Computed values

HSE06 predicts that N-site Sb (SbN) in β-silicon nitride (charge +1, spin 1/2, on the N site with 3 Si at a mean 1.74 Å, about Cs symmetry, nucleus: Sb with 3 Si at 2.41 to 2.61 Å and 2 N at 2.69 Å, part of the defect and with the most spin) (remark: this charge is never the stable one) has a f-electron spin density integrated over the atomic PAW sphere of 0.001 electrons. PBE0-D3(BJ)//ωB97X-D3(BJ) gives the gas-phase dissociative ionization e⁻ + WEtCl5 → WEtCl4 + Cl⁺ + 2 e⁻ (remark: not checked against measurements) a thermodynamic threshold (T = 0 K) of 14.96 eV. r2SCAN+rVV10 gives the reaction Ru(chd)(CO)3 → C9H7O3Ru* + H* (by C-H scission; Ru(chd)(CO)3 = tricarbonyl(1,3-cyclohexadiene)ruthenium) on OH-covered Cu$_2$O(100) (5.6 bridging OH per nm²), a model for native Cu oxide (A = 1.43 nm² per cell) (remark: this method missed its lab check on barriers; a lower path may exist) an E$_a$ from the adsorbed state of 1.87 eV and an apparent barrier (transition state vs. separated reactants) of 1.08 eV. rev-vdW-DF2 with HSE06 band edges gives Ga-site Au (AuGa) in CuAu-I GaAlAs$_2$ (ordered alloy, chemical potentials referenced to the elemental phases) (remark: not checked against measurements) a formation energy (E$_F$ = E$_g$/2) of 2.06 eV and a defect charge state q (E$_F$ at midgap) of -1 e. DD-PBE0 on HSE06 geometries gives a defect pair of a Fe interstitial and a H interstitial (Fe$_{i}$–H$_{i}$) in diamond cubic silicon (Fd$\bar{3}$m, cubic) (charge +1, spin 1, about Cs symmetry, nucleus: Si with 4 Si at 2.35 to 2.38 Å and 1 Fe at 2.83 Å, 2.83 Å from the atom with the most spin, mean of 2 alike) (remark: the isotropic part lacks core polarization) a Fermi-contact hyperfine coupling a for silicon-29 of -8.13 MHz and an anisotropic part b of the silicon-29 hyperfine interaction (where A∥ = a + 2b) of -0.87 MHz. r2SCAN-D4//PBE0-D3(BJ) predicts that the gas-phase reaction AlF3(NH2Me) → AlF3 + MeNH2 (remark: this method missed its lab check) has a reaction enthalpy for bond cleavage at 298 K of 183.8 kJ mol⁻¹. HSE06-D3(BJ)//r2SCAN+rVV10 predicts that the reaction [C5H7O2]* + MoOCl4 → Cl* + [C5H7O2]MoOCl3* at a full inhibitor layer of acetylacetone (enol) (bound by Hacac + OH* → C5H7O2* + H2O; 3.6 per nm²) on OH-terminated amorphous Al$_2$O$_3$ (7.2 OH nm⁻²) (A = 1.11 nm² per cell) (remark: not checked against measurements; a product has no bond to the surface, and might desorb; one patch of a glass that a learned potential made; the slab has a lower form) has a ΔE$_r$ for forming the adsorbed products from the non-interacting reactants of -1.30 eV. HSE06 (relaxed in HSE06) gives vacant O site in amorphous In–Ga–Zn oxide (In:Ga:Zn = 5:1:6) (number of atoms: 162, sample index: 7, Fermi level: CBM, reference: ½O$_2$) (remark: a learned potential made the glass; not checked against measurements; corrected for the glass's own relaxation) a formation energy of the most favorable site in the +2 charge state of 1.45 eV. HSE06 on r2SCAN geometries gives interstitially incorporated Ga in amorphous SiO$_2$ (q = +1, mean over supercells) (remark: the same calculation in r2SCAN missed its lab check; a learned potential made the glass) an effective migration barrier over 10 Å, measured from the lowest site of 0.56 eV. scalar-relativistic r2SCAN gives a two-atom system of uncharged Rh and In in free space (lowest-energy electronic solution found, vs. two non-interacting atoms) (remark: not checked against measurements) an interaction energy at a separation of 0.35 Å of 8588.3 eV, an interaction energy at a separation of 0.4 Å of 5901.5 eV, an interaction energy at a separation of 0.45 Å of 4241.1 eV, an interaction energy at a separation of 0.5 Å of 3147.2 eV, an interaction energy at a separation of 0.6 Å of 1798.3 eV and an interaction energy at a separation of 0.7 Å of 1026.4 eV. rev-vdW-DF2 predicts that AlCl adlayer on Al-terminated Al$_3$Ti(110) (in-plane cell area 1.4 nm²) has an eΦ at an adsorbate coverage of 7.1 per nm² of 4.89 eV, an eΦ at an adsorbate coverage of 10.0 per nm² of 5.65 eV and an adsorbate Bader charge, averaged over the adlayer, at 10.0 adsorbates/nm² of -0.15 e. r2SCAN+rVV10 gives the band of the O-H stretch of OH bonded to Si (4 modes per cell) on Si0.5Ge0.5(100), with OH on each dimer's Si and H on its Ge, on alternate sides of the row (in-plane cell area of 1.2 nm²) (remark: one random arrangement of the alloy) a lowest harmonic frequency in the band of 3797 cm^-1 and a harmonic frequency ω of the band's highest-frequency mode of 3806 cm^-1. ωB97M-V//ωB97X-D3(BJ) gives gaseous RhCp(thf)⁻ (in loosely held pieces, anion of: (cyclopentadienyl)(tetrahydrofuran)rhodium) (remark: a ground state's spin is unsure) a multiplicity of the most stable spin state of 4. LAK on r2SCAN geometries predicts that an O atom (bonded to 1 In and 2 Ga; 2.90 Å from the defect) at an O vacancy (charge 0; the missing O was bonded to 2 In and 1 Ga; nearest metals Ga at 1.7 Å, In at 1.9 Å, In at 2.0 Å, Ga at 3.7 Å and In at 3.7 Å) in amorphous indium-gallium oxide (1:1 In:Ga) (remark: such values missed their lab check; a learned potential made the glass; the structure isn't a minimum in HSE06) has a ¹⁷O quadrupolar coupling constant C_Q of 5.36 MHz. r2SCAN with semicore states gives a Zn atom (bonded to 3 O at 1.85 to 1.93 Å) in amorphous In-Ga-Zn oxide (In:Ga:Zn = 1:1:2) (defect-free, quenched sample 1) (remark: such values missed their lab check; a learned potential made the glass) a nuclear quadrupole coupling constant C_Q of ⁶⁷Zn of 52.8 MHz. r2SCAN gives a Ga atom (bonded to 4 O; 3.83 Å from the defect) at an O vacancy (charge 0; the missing O was bonded to 1 Ga and 2 Zn; nearest metals Ga at 1.4 Å, Zn at 1.6 Å, Zn at 2.2 Å, Ga at 3.1 Å and Ga at 3.5 Å) in amorphous gallium-zinc oxide (1:1 Ga:Zn) (remark: such values missed their lab check; a learned potential made the glass; the sign means little, as η is near 1) a nuclear quadrupole coupling constant C_Q of ⁷¹Ga of 19.1 MHz and a η$_Q$ of 0.95. r2SCAN gives an O atom (neighbours Ga at 1.85 Å (which has 4 O), Ga at 1.96 Å (5 O), In at 2.09 Å (6 O)) in amorphous InGaZnO_x (In/Ga/Zn molar ratio 2/2/1) (defect-free, melt-quenched sample 6) (remark: not checked against measurements; a learned potential made the glass) an initial-state oxygen 1s core-electron binding energy minus its mean value in the film without defects of -0.16 eV. r2SCAN ΔSCF predicts that a Hf atom (bonded to 6 O at 2.04 to 2.16 Å; 3.4 Å into the monoclinic HfO2(010) from the electrode's outer plane) in a stack of m-phase HfO$_2$(010) film between TiN(001) contacts with 3.7 added oxygen atoms per square nanometer (remark: atoms' shifts narrowly missed their lab check; one small model of the interface; a final state screened by an electron from the metal, up to 1 eV under the poorly screened one; the oxide's binding energies are probably too high) has a Hf 4f chemical shift with respect to HfF$_4$ vapour (solid's binding energy from the Fermi level, vapour's from the vacuum level) of -8.32 eV. r2SCAN+rVV10 predicts that Ga-doped wurtzite Al$_{0.75}$Sc$_{0.25}$N with Ga on 16.7% of cation sites ((0001) film under 0% biaxial strain, one quasirandom Al$_{28}$Sc$_{12}$Ga$_8$N$_{48}$ supercell, lowest of the unconstrained polarization-reversal paths found, 48 f.u. reversed) (remark: not checked against measurements) has a polarisation switching barrier of 81.0 meV per formula unit. HISS predicts that amorphous indium zinc oxide (In:Zn = 2:1 in atomic ratio) with interstitial hydrogen (number of atoms: 168, sample index: 4, Fermi level: CBM, reference: ½H$_2$) (remark: a learned potential made the glass; not checked against measurements) has a formation energy of the most favorable site in the +1 charge state of -1.30 eV, an energy of formation at the most favourable site (charge -1, only the hydride included at -1) of 0.25 eV and a lowest formation energy over all sites for a hydroxyl next to two trapped electrons at charge -1 of -0.08 eV. r2SCAN gives a Zn atom (neighbours O at 1.91, 2.05, 2.05 and 2.07 Å; nearest metal Ga at 2.68 Å; 2.16 Å from the defect) at an O vacancy (charge +2; the missing O was bonded to 4 Zn; nearest metals Zn at 2.0 Å, Zn at 2.1 Å, Zn at 2.2 Å, Zn at 2.8 Å and Zn at 3.3 Å) in amorphous InGaZnO_x (In/Ga/Zn molar ratio 1/1/4) (remark: not checked against measurements; a learned potential made the glass; without the cell's charged background, about 0.2 eV higher per unit of positive charge; with the core hole its sign may differ) an initial-state zinc 1s core-electron binding energy minus its mean value in the film without defects of 0.46 eV and a Zn 1s binding energy shift without final-state effects, relative to the same atom in the absence of the defect of 0.64 eV. r2SCAN predicts that diffusion of the Ni self-interstitial along the metastable form of the coincidence interface of NiAl(110) with N-terminated wurtzite AlN(000-1) (matched at 8:11 surface cells, rotated by 12.4°, AlN strained by 3.7% and -2.7%) (remark: this method missed its lab check; an idealized interface; the defect's lowest form includes an antisite, and might come apart; the clean interface may be only metastable) has an E$_{segr}$ vs the same defect in bulk NiAl (<0 = bound) of -3.72 eV. r2SCAN + a Boltzmann size-effect model gives Al$_3$Ir (P6$_3$/mmc, hexagonal) (monocrystalline with (11$\bar{2}$0) top facet, current flow in the plane of that facet and normal to [1$\bar{1}$00], zero surface specularity) (remark: not checked against measurements; its bulk resistivity comes from a calculation that missed its lab check; the lattice has imaginary phonons at 295 K in one or more functionals) a ρ$_{film}$ (5 nm, 295 K) of 68.6 μΩ-cm, a ρ$_{film}$ (10 nm, 295 K) of 53.1 μΩ-cm and a ρ$_{film}$ (20 nm, 295 K) of 43.2 μΩ-cm. HSE06-D3(BJ)//r2SCAN+rVV10 gives the reaction Ru(EtCp)* + H2 → RuH(EtCp)* + H* (with that H on an atom that held the fragment) on methylated amorphous SiO2 (a model of SiOCH), with 2.8 Si-CH3 and 1.4 OH per nm², carrying the product of O-H* + Ru(EtCp)2 → O-Ru(EtCp)* + EtCpH (A = 1.45 nm² per cell) (remark: not checked against measurements; one patch of a glass that a learned potential made; the precursor's own reaction is doubtful; the slab may have a lower form) an E$_a$ from the adsorbed state of 0.94 eV, an apparent barrier (transition state vs. separated reactants) of 0.40 eV and a ΔE$_r$ for forming the adsorbed products from the non-interacting reactants of 0.29 eV. rev-vdW-DF2 gives the W(CO)$_6$/C54-TiSi$_2$(001) adsorption system with a bare substrate (coverage 0.64 per nm², reacted: split into WC6O5 (on Si and Ti) and O (on Si and Ti), 1 C-O bond opened) (remark: not checked against measurements; the thin slab distorts; the surface is metastable, as it has a lower form; other products may be lower) an energy of reactive adsorption from the gas phase, negative for exothermic adsorption of -3.93 eV. r2SCAN+rVV10 gives (Mg + Ta)-doped rutile TiO$_2$ (12-f.u. cell, Ti sites substituted with 4 Mg and 8 Ta) (most favorable arrangement found, cell and ions relaxed, space group P42/mnm, axes referred to ideal rutile, a ≤ b) (remark: not checked against measurements) a cell length a of 4.709 angstrom, a b-axis length of 4.709 angstrom, a c-axis length of 3.058 angstrom and a V/Z of 33.91 Å³. r2SCAN+rVV10 gives a free-standing (110) film of 16 cation layers cut from polar orthorhombic (Pca21) ZrO2 (polar axis c, bare) (remark: not checked against measurements) an average Bader charge on the cations of cation plane 7, counting inwards from the surface (mean of the two sides) of 2.68 e and an average Bader charge on the cations of cation plane 8, counting inwards from the surface (mean of the two sides) of 2.68 e. LAK on r2SCAN geometries gives an In atom (bonded to 5 O; 3.77 Å from the defect) at an O vacancy (charge 0; the missing O was bonded to 2 In and 1 Ga; nearest metals In at 1.7 Å, Ga at 1.7 Å, In at 1.8 Å, Zn at 3.4 Å and In at 3.8 Å) in a-InGaZnO$_4$ (low density, 4.75 g/cc) (remark: such values missed their lab check, which had only other elements; a learned potential made the glass) a C_Q(¹¹⁵In) of -42 MHz. DD-PBE0 gives interstitial oxygen in amorphous indium gallium zinc oxide (In:Ga:Zn = 2:3:1) (at a site where it rests at charge 0 as a peroxide ion, with O bonded to Ga at 1.94 Å, In at 2.25 Å, Ga at 2.29 Å, and O bonded to In at 2.21 Å, In at 2.35 Å) (remark: a learned potential made the glass; not checked against measurements, and a related check on crystals missed; one site in one model) an E$_{CBM}$ - E(0/2-) of 1.47 eV and an E(0/2-) - E$_{VBM}$ of 2.04 eV. r2SCAN ΔSCF on HSE06 geometries gives an O atom (bonded to 1 Si at 1.62 Å and 1 Zr at 2.06 Å with an angle of 120°; 2.5 Å from the defect's centre; 0.5 Å into the amorphous SiO2 from the interface) at an O vacancy (charge 0; 1.8 Å into the orthorhombic Hf0.5Zr0.5O2 from the interface) in a stack of orthorhombic Hf$_{0.5}$Zr$_{0.5}$O$_2$(100) film on an amorphous SiO$_2$ substrate (remark: atoms' shifts narrowly missed their lab check; one small model of the interface; the alloy is an ordered stand-in; includes this model's interface dipole) a core-level O 1s binding-energy shift (relative to the mean line inside the orthorhombic Hf0.5Zr0.5O2 without the defect) of -0.49 eV. ωB97M-V//ωB97X-D3(BJ) predicts that the gas-phase dissociation SiF4(NH3)⁺ (in loosely held pieces) → SiF3(NH3)⁺ + F (remark: not checked against measurements) has a dissociation energy at 0 K of 2.20 eV. r2SCAN predicts that L12 Zr$_3$Al has an a-axis length of 4.3774 angstrom. When it is measured, a = 4.372 Å (Cu3Au type).